DFT results

r2SCAN+rVV10 gives monoclinic Sn₄AsTe₂Se [P2/m, monoclinic] a barycentre of the filled part of the As 4p band referenced to the Fermi energy of -3.00 eV, a tellurium 5s occupation number per atom of 1.8, a barycentre of the filled part of the Te 5s band referenced to the Fermi energy of -11.43 eV, a tellurium 5p occupation number per atom of 4.3, a barycentre of the filled part of the Te 5p band referenced to the Fermi energy of -2.98 eV and a selenium 4p occupation number per atom of 4.5.

r2SCAN meta-GGA predicts that monoclinic Na₃CeMn₂Se₆ [C2/m, monoclinic] has a barycentre of the filled part of the Se 4p band referenced to the Fermi energy of -2.45 eV.

r2SCAN meta-GGA gives hexagonal Hf₄InC₂Te [P-6m2, hexagonal] a barycentre of the filled part of the C 2p band referenced to the Fermi energy of -3.76 eV, a tellurium 5s occupation number per atom of 1.6, a barycentre of the filled part of the Te 5s band referenced to the Fermi energy of -12.83 eV, a tellurium 5p occupation number per atom of 4.3 and a barycentre of the filled part of the Te 5p band referenced to the Fermi energy of -4.49 eV.

r2SCAN+rVV10 gives rhombohedral Y₈P₃Te₃S [R-3m, rhombohedral] a barycentre of the filled part of the Te 5p band referenced to the Fermi energy of -4.07 eV, a sulfur 3p occupation number per atom of 4.7 and a barycentre of the filled part of the S 3p band referenced to the Fermi energy of -5.23 eV.

r2SCAN meta-GGA predicts that YPdAs2 [I4/mmm] has a barycentre of the filled part of the As 4p band referenced to the Fermi energy of -3.38 eV.

r2SCAN+rVV10 predicts that Zn3SnSb3 [R-3] has a barycentre of the filled part of the Sb 5s band referenced to the Fermi energy of -9.23 eV, an antimony 5p occupation number per atom of 4.1 and a barycentre of the filled part of the Sb 5p band referenced to the Fermi energy of -2.65 eV.

r2SCAN meta-GGA gives triclinic CuAl₂Se₃S [P1, triclinic] a barycentre of the filled part of the S 3p band referenced to the Fermi energy of -2.92 eV.

r2SCAN+rVV10 gives monoclinic Ag₃Bi₈S₁₃ [C2/m, monoclinic] a barycentre of the filled part of the S 3p band referenced to the Fermi energy of -4.06 eV.

r2SCAN+rVV10 predicts that tetragonal U₂AuSb₄ [P-4m2, tetragonal] has a barycentre of the filled part of the Sb 5s band referenced to the Fermi energy of -9.37 eV, an antimony 5p occupation number per atom of 3.3 and a barycentre of the filled part of the Sb 5p band referenced to the Fermi energy of -2.84 eV.

r2SCAN+rVV10 predicts that monoclinic Li₂Cu₂HfTe₄ [C2/m, monoclinic] has a barycentre of the filled part of the Te 5p band referenced to the Fermi energy of -3.36 eV.

r2SCAN meta-GGA gives orthorhombic AgMnNpS₄ [Imma, orthorhombic] a barycentre of the filled part of the Np 5f band referenced to the Fermi energy of -1.22 eV, a sulfur 3p occupation number per atom of 4.6 and a barycentre of the filled part of the S 3p band referenced to the Fermi energy of -3.20 eV.

r2SCAN+rVV10 predicts that monoclinic BaLa₄Te₅ [C2/m, monoclinic] has a barycentre of the filled part of the Te 5s band referenced to the Fermi energy of -12.11 eV, a tellurium 5p occupation number per atom of 4.6 and a barycentre of the filled part of the Te 5p band referenced to the Fermi energy of -3.86 eV.

r2SCAN+rVV10 gives rhombohedral Y₈BiAs₃Te₄ [R-3m, rhombohedral] a barycentre of the filled part of the As 4s band referenced to the Fermi energy of -11.42 eV, an arsenic 4p occupation number per atom of 4.0, a barycentre of the filled part of the As 4p band referenced to the Fermi energy of -3.37 eV, a tellurium 5s occupation number per atom of 1.6, a barycentre of the filled part of the Te 5s band referenced to the Fermi energy of -12.52 eV and a tellurium 5p occupation number per atom of 4.6.

r2SCAN meta-GGA gives orthorhombic BaNiPuS₃ [Cmcm, orthorhombic] a barycentre of the filled part of the Pu 5f band referenced to the Fermi energy of -1.40 eV, a sulfur 3p occupation number per atom of 4.8 and a barycentre of the filled part of the S 3p band referenced to the Fermi energy of -3.84 eV.

r2SCAN+rVV10 gives monoclinic Ag₅SbTe₆ [C2/m, monoclinic] a barycentre of the filled part of the Te 5s band referenced to the Fermi energy of -11.36 eV, a tellurium 5p occupation number per atom of 4.5 and a barycentre of the filled part of the Te 5p band referenced to the Fermi energy of -2.91 eV.

r2SCAN meta-GGA predicts that hexagonal ZrTiCSb [P-6m2, hexagonal] has a barycentre of the filled part of the Sb 5s band referenced to the Fermi energy of -9.95 eV, an antimony 5p occupation number per atom of 3.5 and a barycentre of the filled part of the Sb 5p band referenced to the Fermi energy of -3.56 eV.

r2SCAN+rVV10 gives monoclinic Ba₃Al₂Sb₄ [C2/m, monoclinic] a barycentre of the filled part of the Sb 5p band referenced to the Fermi energy of -2.24 eV.

r2SCAN meta-GGA predicts that Zr5Sn2C3 [R-3m] has a barycentre of the filled part of the C 2p band referenced to the Fermi energy of -3.36 eV.

r2SCAN meta-GGA gives K2Pd3PaS6 [Fmmm] a barycentre of the filled part of the Pa 5f band referenced to the Fermi energy of -2.20 eV, a sulfur 3p occupation number per atom of 4.6 and a barycentre of the filled part of the S 3p band referenced to the Fermi energy of -3.77 eV.

r2SCAN+rVV10 predicts that monoclinic Na₆TlSb₄ [C2/c, monoclinic] has a barycentre of the filled part of the Sb 5p band referenced to the Fermi energy of -2.17 eV.

r2SCAN meta-GGA predicts that trigonal Y₃GeS₂ [P-3m1, trigonal] has a barycentre of the filled part of the S 3p band referenced to the Fermi energy of -5.18 eV.

r2SCAN+rVV10 gives monoclinic KTlTe₅ [Cm, monoclinic] a barycentre of the filled part of the Te 5s band referenced to the Fermi energy of -11.24 eV, a tellurium 5p occupation number per atom of 4.2 and a barycentre of the filled part of the Te 5p band referenced to the Fermi energy of -2.80 eV.

r2SCAN+rVV10 predicts that CaGa2Sb2 [P63/mmc] has a barycentre of the filled part of the Sb 5p band referenced to the Fermi energy of -3.17 eV.

r2SCAN+rVV10 predicts that orthorhombic La₃PS₂ [Immm, orthorhombic] has a barycentre of the filled part of the S 3p band referenced to the Fermi energy of -4.50 eV.